PBEsol predicts that GdLaNi4 in F-43m has a formation enthalpy of -0.4 eV atom⁻¹. SevenNet-0 (machine-learned potential) predicts that Nb2CAl MAX phase in P63/mmc has a formation enthalpy of -0.6 eV atom⁻¹. LDA predicts that trigonal Pb3S2Se in P3m1, no. 156 has a formation enthalpy of -0.3 eV atom⁻¹. SevenNet-0 (machine-learned potential) predicts that rhombohedral TiAlO3 in R-3, no. 148 has a formation enthalpy of -2.9 eV atom⁻¹.